When a single Cu adatom at an W-substituted A-type step of Cu(111), with every second edge atom replaced by W is calculated with r2SCAN+rVV10 (remark: this method missed its lab check on barriers; the slab's magnetism may be an artefact; the added element's arrangement is assumed), the terrace hopping barrier, upper terrace is 0.070 eV, the ledge diffusion barrier, hopping at the foot of the step is 0.381 eV, the activation energy for hopping down over the step edge, starting at the upper edge is 0.330 eV, the step-edge (Ehrlich–Schwoebel) barrier for interlayer hopping, descent saddle minus terrace saddle is -0.037 eV, the activation energy for step descent via the exchange mechanism, starting at the upper edge is 0.142 eV and the ES barrier for descent by exchange, E_saddle(step) − E_saddle(terrace) is -0.225 eV.
We ran RPBE on a single Rh adatom at a B step (with a triangular microfacet) of Ru(0001) (remark: the same calculation in r2SCAN+rVV10 missed its lab check on barriers) and found that its terrace hopping barrier, upper terrace is 0.438 eV, its ledge diffusion barrier, hopping at the foot of the step is 0.495 eV, its activation energy for hopping down over the step edge, starting at the upper edge is 0.393 eV, its step-edge (Ehrlich–Schwoebel) barrier for interlayer hopping, descent saddle minus terrace saddle is 0.115 eV, its activation energy for step descent via the exchange mechanism, starting at the upper edge is 0.738 eV and its ES barrier for descent by exchange, E_saddle(step) − E_saddle(terrace) is 0.459 eV.